Computed values

Task: estimate the ωB97M-V/C-PCM//B3LYP-D4 result for the aqueous InF2(H2O)-NHIn(OH)2(H2O) + F⁻ reaction (In–N cleavage, InN cluster model) (pathway with the entering group first bound to the metal, at 1 M etchant with 3 more explicit waters) (remark: this method missed its lab check; the change with temperature is unreliable; the metal has fewer neighbors than in many solids, so may react far more easily than its film; the metal may hold too few waters; ωB97M-V's barriers on metals are below measured ones; forms with a further bridge, which can be much lower, were left out).
Answer: log10 of the reaction rate per bond in 1/s from the Eyring equation at 80 °C with 1 M etchant 1.1

Q: What does LC-ωPBE-D3(BJ)/SMD//B3LYP-D4 give for the aqueous cleavage of the Si-O bond of Si(OH)2F-OSi(OH)3 (a cluster model of SiO2) by HF2⁻ (6 further explicit waters, etchant at 1 mol/L, associative path) (remark: this method missed its lab check; the change with temperature is unreliable)?
A: The log10 of the reaction rate per bond in 1/s from the Eyring equation at 80 °C with 1 M etchant is 6.0.

Q: What does ωB97M-V/C-PCM//B3LYP-D4 give for Si(OH)F2-OH + H2O (H3PO4-assisted) in water, Si-O bond cleavage (associative attack at 1 molar etchant, with 3 more water molecules included explicitly) (remark: this method missed its lab check; the change with temperature is unreliable)?
A: The log10 of the reaction rate per bond in 1/s from the Eyring equation at 80 °C with 1 M etchant is 4.1 and the log10 of the reaction rate per bond in 1/s from the Eyring equation at 160 °C with 1 M etchant is 3.8.

Q: What does ωB97M-V/C-PCM//B3LYP-D4 give for OH⁻-induced splitting of Si(OH)2F-OSiH3 (SiO2 model cluster) at its Si–O bond under aqueous conditions (associative attack at 1 molar etchant, with 6 more water molecules included explicitly) (remark: this method missed its lab check; the change with temperature is unreliable)?
A: The log10 of the reaction rate per bond in 1/s from the Eyring equation at 80 °C with 1 M etchant is 4.2.

Q: What does LC-ωPBE-D3(BJ)/SMD//B3LYP-D4 give for the aqueous cleavage of the Al-N bond of Al(OH)F(H2O)-NHAl(OH)2(H2O) (a cluster model of AlN) by acid hydrolysis with H3O⁺ (3 further explicit waters, etchant at 1 mol/L, hydrolysis) (remark: this method missed its lab check; the change with temperature is unreliable; the metal has fewer neighbors than in many solids, so may react far more easily than its film; the metal may hold too few waters; ωB97M-V's barriers on metals are below measured ones; forms with a further bridge, which can be much lower, were left out)?
A: The log10 of the reaction rate per bond in 1/s from the Eyring equation at 80 °C with 1 M etchant is 1.7 and the log10 of the reaction rate per bond in 1/s from the Eyring equation at 160 °C with 1 M etchant is 3.7.

Q: What does PBE0-D3(BJ)/SMD//B3LYP-D4 give for HF2⁻-induced splitting of Si(OSiH3)F2-OSiH3 (SiO2 model cluster) at its Si–O bond under aqueous conditions (no added explicit waters, c(etchant) = 1 mol dm⁻³, via an associative pathway) (remark: this method missed its lab check; the change with temperature is unreliable; with so few waters the barrier may be far off)?
A: The log10 of the reaction rate per bond in 1/s from the Eyring equation at 80 °C with 1 M etchant is 1.8.

Q: What does r²SCAN-D4/SMD//B3LYP-D4 give for the aqueous cleavage of the Si-H bond of Si(OSiH3)(SiH3)2-H (a cluster model of silicon's native oxide) by OH⁻ with N(CH3)4⁺ (3 further explicit waters, etchant at 1 mol/L, its parts already together, associative path) (remark: this method missed its lab check; the change with temperature is unreliable; rough, as its top isn't a saddle)?
A: The decadic logarithm of the Eyring–Polanyi rate per bond in s⁻¹ at 80 °C with the pre-formed etchant complex at 1 mol dm⁻³ is 6.5.

Task: estimate the LC-ωPBE-D3(BJ)/SMD//B3LYP-D4 result for the aqueous cleavage of the Si-H bond of Si(GeH3)3-H (a cluster model of SiGe) by HF with H3O⁺ (3 further explicit waters, etchant at 1 mol/L, its parts already together, direct path with no adduct) (remark: this method missed its lab check; the change with temperature is unreliable).
Answer: decadic logarithm of the Eyring–Polanyi rate per bond in s⁻¹ at 80 °C with the pre-formed etchant complex at 1 mol dm⁻³ -5.2